Simulation summary

We ran r²SCAN on monoclinic ordered In0.5Al1.5NAs [Cm] and found that its formation energy is -0.5 eV atom⁻¹.